Computed values

Calculations on the interface of GaP with AlAs₀.₈₁₂₅P₀.₁₈₇₅, coherently strained to (001)-oriented GaP with HSE06 + spin-orbit coupling yield a barrier height for electrons going from GaP to AlAs₀.₈₁₂₅P₀.₁₈₇₅ of -0.531 eV, a barrier height for holes going from GaP to AlAs₀.₈₁₂₅P₀.₁₈₇₅ of -0.003 eV, a calculated band gap E_g of GaP of 2.218 eV and a calculated band gap E_g of AlAs₀.₈₁₂₅P₀.₁₈₇₅ of 1.685 eV.

With r2SCAN, we obtain for interfacial Mg occupying the Ga site in the TiN(111)/GaN(101̄0) junction (3.03×10¹⁴ cm⁻²) (remark: the reference site may not be converged; a lone dopant may differ; an idealized interface; this method failed its lab check on Si and Ge) a ΔE_seg (GaN bulk → interface) of -1.74 eV.

With r2SCAN, we obtain for the Hf₃Pb–a-Al₂O₃ interface (remark: a learned potential made the glass) an electrode work function (WF) after interface cleavage of 3.715 eV and an unrelaxed work of separation of 1.574 J/m².

With r2SCAN+rVV10 with HSE06 band edges, we obtain for a rhombohedral RbErS₂ (101̄4)/rhombohedral BaTiO₃ (112̄0) heterostructure (remark: 4f levels left out) a barrier height for holes going from RbErS₂ to BaTiO₃ of 2.20 eV and a barrier height for electrons going from BaTiO₃ to RbErS₂ of 1.69 eV.

With r2SCAN+rVV10, we obtain for hexagonal WC (112̄0) deposited on tetragonal NbP (101) a work of separation W_sep of 3.65 J/m², a shortest film–substrate distance of 1.78 Å and a contact potential difference Φ(WC) − Φ(NbP) of 0.16 eV.

Calculations on Pd₂Ga on 3C-SiC (100) with r2SCAN yield an interfacial energy per unit area (γ_int) of 1.40 J/m².

Calculations on Zr₅Pb₃ on 3C-SiC (110) with r2SCAN yield an interfacial energy per unit area (γ_int) of 1.39 J/m².

Calculations on hexagonal TaS₂ (0001) deposited on rhombohedral Bi₂Te₃ (0001) with r2SCAN+rVV10 yield a shortest film–substrate distance of 3.42 Å and a potential step due to the interface dipole of 0.75 eV.

With r2SCAN+rVV10, we obtain for Cc Cu2SnS3(010) on F-43m AlP(110) a work of separation W_sep of 1.92 J/m², a shortest film–substrate distance of 2.25 Å and a potential step due to the interface dipole of 0.33 eV.

Calculations on Al (111) deposited on BP (110) with r2SCAN+rVV10 with HSE06 band edges yield an E_c − E_F at the interface of 1.27 eV.

Calculations on Pm-3m RuAl(110) on P-3m1 SrMg2Sb2(0001) with r2SCAN+rVV10 (remark: this method failed a lab check: work of separation) yield a work of separation W_sep of 1.94 J/m².

With r2SCAN with HSE06 band edges, we obtain for ScGa on 6H-SiC(000-1) (remark: this method failed its lab check) an E_c − E_F at the interface of 1.00 eV and an E_F − E_v at the interface of 1.91 eV.

With r2SCAN, we obtain for CaPb3 on 3C-SiC(001) an interfacial energy per unit area (γ_int) of 1.84 J/m².

Calculations on P4/mmm CoPt(001) on P4/nmm PaAs2(001) with r2SCAN+rVV10 yield a work of separation W_sep of 2.91 J/m², a shortest film–substrate distance of 2.42 Å and a contact potential difference Φ(CoPt) − Φ(PaAs₂) of 0.62 eV.

Calculations on the Zn₃Hf–a-Al₂O₃ interface with r2SCAN with HSE06 band edges (remark: a learned potential made the glass; doubtful) yield an E_F − E_v at the interface of 4.411 eV.

Calculations on Bi impurity on the Si site at the interface between C54-phase TiSi₂(010) and Si(001) (1.35×10¹⁴ cm⁻²) with r2SCAN (remark: an idealized interface; this method failed its lab check) yield a change in electron barrier height upon doping of -0.09 eV.

Calculations on cubic PtSn₂ (110) deposited on cubic ZnS (110) with r2SCAN+rVV10 (remark: this method failed a lab check: work of separation) yield a work of separation W_sep of 0.50 J/m².

With r2SCAN+rVV10 with HSE06 band edges, we obtain for Pnma TaVO5(101) on P63/mmc WSe2(0001) a barrier height for holes going from TaVO₅ to WSe₂ of -3.46 eV and a barrier height for electrons going from WSe₂ to TaVO₅ of -1.38 eV.

Calculations on cubic TmMg (111) deposited on hexagonal Zr₃Al₃C₅ (0001) with r2SCAN+rVV10 yield a work of separation W_sep of 2.40 J/m², a shortest film–substrate distance of 2.78 Å and a contact potential difference Φ(TmMg) − Φ(Zr₃Al₃C₅) of 0.96 eV.

Calculations on P-AuBr (001) deposited on hexagonal CaIn₂P₂ (101̄0) with r2SCAN+rVV10 yield a work of separation W_sep of 0.27 J/m², a shortest film–substrate distance of 2.62 Å and a potential step due to the interface dipole of 1.56 eV.

Calculations on P-3m1 Ta2C(0001) on F-43m ThNiSn(110) with r2SCAN+rVV10 yield a shortest film–substrate distance of 2.56 Å and a potential step due to the interface dipole of 1.63 eV.

With r2SCAN, we obtain for Au on InAs (110) an interfacial energy per unit area (γ_int) of 0.50 J/m².

With r2SCAN with HSE06 band edges, we obtain for the crystalline MoTaN₂–a-HfSiO₄ interface, interfacial oxygen 2 nm⁻² (remark: a learned potential made the glass; doubtful) an E_F − E_v at the interface of 4.392 eV.

With r2SCAN, we obtain for NbN on O-terminated diamond(001) an interfacial energy per unit area (γ_int) of -4.55 J/m².